Relaxed structures from a DFT study of RuCp2 adsorbed on amorphous HfO2 with 6.7 OH per nm²

They can include metastable forms and reference structures, such as a clean host or a free molecule. Learned potentials proposed many of the starting structures, and made any amorphous part.

A slab (C10H24Hf28O63Ru), relaxed in r2SCAN+rVV10 with the first 49 atoms held:
126
Lattice="11.0452 0 0 -0.3012 10.8186 0 0 0 34" pbc="T T F"
H 3.936 6.808 5
O 4.146 7.473 5.655
H 0.503 1.544 6.021
H 2.618 3.776 6.006
O 1.034 0.885 6.479
O 1.971 3.436 6.627
H 6.892 8.544 6.691
O 1.544 9.102 6.869
O 9.528 8.735 7.066
Hf 3.057 7.979 7.209
H 4.377 10.627 7.22
O 2.018 6.307 7.3
O 4.565 9.685 7.311
O 6.901 8.257 7.61
Hf -0.088 9.996 7.559
O 10.165 4.413 7.75
Hf 2.333 1.742 7.914
O 4.261 1.958 7.916
Hf 1.026 4.792 7.981
H 6.879 6.044 7.958
O 9.872 0.572 8.287
O 6.962 5.309 8.578
O 7.571 2.533 8.751
Hf 8.725 8.243 8.782
O 1.72 0.124 8.932
Hf 5.617 9.168 9.042
O 1.548 3.061 9.13
Hf 8.717 4.309 9.109
O 3.958 7.954 9.117
Hf 5.618 2.347 9.356
O 9.403 6.454 9.389
O 10.53 9.066 9.431
O 5.564 0.263 9.567
Hf 8.797 1.012 9.78
O 7.66 9.826 9.836
O 0.983 5.385 9.872
O 5.046 4.194 9.951
O 6.887 7.56 9.973
O 9.74 2.813 10.215
Hf 6.206 5.764 10.69
O 1.466 8.172 10.661
Hf 0.733 10.249 10.7
Hf -0.152 6.857 10.828
Hf 0.517 3.438 10.92
O 7.726 4.499 10.956
O 4.279 2.079 11.061
O 6.846 1.814 11.203
Hf 3.387 7.977 11.179
O 5.192 9.052 11.168
O 9.955 0.165 11.265
O 0.98 1.478 11.341
O 4.173 6.112 11.329
O 2.796 10.178 11.548
Hf 5.151 0.298 11.635
O 10.304 5.038 11.6
Hf 7.385 8.697 11.744
Hf 4.026 4.003 11.772
O 9.409 8.09 11.793
O 2.087 3.873 12.164
O 6.73 6.889 12.466
O 6.691 10.459 12.487
Hf 7.489 3.129 12.592
O 5.777 4.238 12.608
O 0.451 9.905 12.73
O 0.396 6.87 12.922
Hf 10.79 1.065 12.993
O -0.07 3.155 13.233
O 3.021 8.111 13.241
O 8.86 1.728 13.268
O 4.435 0.146 13.531
Hf 10.234 5.152 13.589
O 8.28 4.722 13.756
Hf 10.164 8.594 13.756
O 7.946 8.764 13.835
Hf 2.251 10.084 13.762
H 5.812 4.86 13.92
O 3.216 5.2 14.018
Hf 7.913 0.126 14.141
O 1.566 1.223 14.079
O 6.568 1.867 14.092
Hf 1.863 3.328 14.167
O 3.894 2.848 14.28
Hf 7.43 6.694 14.372
Hf 1.942 6.797 14.379
O 9.631 10.521 14.403
O 9.468 6.84 14.625
O 0.764 5.049 14.825
O 5.902 5.299 14.842
O 1.001 8.621 14.862
Hf 4.928 1.337 15.083
H 7.845 3.057 15.655
O 3.118 10.691 15.714
O 6.242 10.692 15.704
Hf 4.21 4.671 15.806
O 6.652 7.632 15.965
H 6.145 9.76 15.981
O 2.992 6.467 16.165
O 2.388 3.567 16.252
H 10.063 1.704 16.443
C 8.529 3.348 16.436
H 2.511 10.751 16.457
O 5.143 2.833 16.578
H 6.066 7.131 16.553
H 1.704 4.109 16.664
C 9.704 2.643 16.845
H 3.181 6.924 16.988
H 5.93 2.901 17.145
H 7.667 5.3 17.135
C 8.433 4.541 17.22
O 4.939 5.523 17.495
C 10.324 3.397 17.891
H 5.588 5.073 18.042
C 9.54 4.57 18.119
H 6.212 0.781 18.217
H 0.179 3.12 18.419
Ru 8.336 2.795 18.539
H 9.752 5.346 18.838
C 6.797 1.295 18.964
H 8.275 10.777 19.171
C 8.052 0.85 19.477
H 5.54 3.074 19.492
C 6.452 2.513 19.63
C 8.484 1.79 20.461
C 7.498 2.82 20.554
H 9.398 1.736 21.032
H 7.532 3.674 21.213

A slab (C10H24Hf28O63Ru), relaxed in r2SCAN+rVV10 with the first 49 atoms held:
126
Lattice="11.0452 0 0 -0.3012 10.8186 0 0 0 34" pbc="T T F"
H 3.936 6.808 5
O 4.146 7.473 5.655
H 0.503 1.544 6.021
H 2.618 3.776 6.006
O 1.034 0.885 6.479
O 1.971 3.436 6.627
H 6.892 8.544 6.691
O 1.544 9.102 6.869
O 9.528 8.735 7.066
Hf 3.057 7.979 7.209
H 4.377 10.627 7.22
O 2.018 6.307 7.3
O 4.565 9.685 7.311
O 6.901 8.257 7.61
Hf -0.088 9.996 7.559
O 10.165 4.413 7.75
Hf 2.333 1.742 7.914
O 4.261 1.958 7.916
Hf 1.026 4.792 7.981
H 6.879 6.044 7.958
O 9.872 0.572 8.287
O 6.962 5.309 8.578
O 7.571 2.533 8.751
Hf 8.725 8.243 8.782
O 1.72 0.124 8.932
Hf 5.617 9.168 9.042
O 1.548 3.061 9.13
Hf 8.717 4.309 9.109
O 3.958 7.954 9.117
Hf 5.618 2.347 9.356
O 9.403 6.454 9.389
O 10.53 9.066 9.431
O 5.564 0.263 9.567
Hf 8.797 1.012 9.78
O 7.66 9.826 9.836
O 0.983 5.385 9.872
O 5.046 4.194 9.951
O 6.887 7.56 9.973
O 9.74 2.813 10.215
Hf 6.206 5.764 10.69
O 1.466 8.172 10.661
Hf 0.733 10.249 10.7
Hf -0.152 6.857 10.828
Hf 0.517 3.438 10.92
O 7.726 4.499 10.956
O 4.279 2.079 11.061
O 6.846 1.814 11.203
Hf 3.387 7.977 11.179
O 5.192 9.052 11.168
O 9.959 0.166 11.261
O 0.984 1.481 11.34
O 4.175 6.114 11.333
O 2.796 10.178 11.546
Hf 5.157 0.299 11.632
O 10.296 5.04 11.594
Hf 7.383 8.696 11.747
Hf 4.03 3.993 11.782
O 9.407 8.094 11.791
O 2.084 3.9 12.159
O 6.74 6.888 12.47
O 6.693 10.46 12.494
Hf 7.486 3.132 12.6
O 5.785 4.256 12.603
O 0.452 9.908 12.728
O 0.392 6.873 12.919
Hf 10.786 1.064 12.987
O -0.073 3.157 13.224
O 3.014 8.115 13.244
O 8.859 1.728 13.265
O 4.437 0.148 13.524
Hf 10.23 5.156 13.579
Hf 10.159 8.598 13.75
O 8.29 4.699 13.799
O 7.944 8.765 13.84
Hf 2.255 10.084 13.756
H 5.808 4.872 13.913
O 3.207 5.227 14.026
Hf 7.911 0.132 14.149
O 1.564 1.229 14.069
O 6.568 1.876 14.095
O 3.893 2.86 14.196
Hf 1.86 3.331 14.151
Hf 7.43 6.698 14.384
Hf 1.924 6.809 14.381
O 9.63 10.52 14.391
O 9.471 6.84 14.625
O 0.75 5.044 14.826
O 5.891 5.316 14.833
O 0.991 8.632 14.86
Hf 4.908 1.363 15.059
H 8.768 2.804 15.627
O 3.116 10.707 15.702
O 6.225 10.718 15.706
Hf 4.199 4.725 15.804
O 6.664 7.639 15.972
H 6.114 9.795 16
H 0.691 0.569 16.111
O 2.416 3.552 16.22
O 2.946 6.484 16.18
H 2.53 10.738 16.466
O 5.087 2.869 16.562
H 6.092 7.131 16.569
C 8.794 2.946 16.698
H 1.716 4.02 16.691
H 10.304 4.583 16.936
H 3.139 6.955 16.994
H 5.887 2.955 17.095
C 0.484 0.55 17.171
H 9.563 9.881 17.32
C 9.606 3.895 17.393
H 7.309 1.446 17.464
O 4.935 5.603 17.471
C 7.985 2.266 17.666
C 10.226 10.579 17.809
H 1.947 2.025 18.003
H 5.615 5.204 18.018
Ru 10.063 1.867 18.112
C 1.14 1.331 18.176
C 9.299 3.806 18.785
C 8.297 2.803 18.958
C 10.556 0.054 19.207
C 0.534 1.025 19.434
H 9.742 4.399 19.57
H 7.856 2.497 19.894
H 9.614 10.439 19.959
H 0.805 1.45 20.388
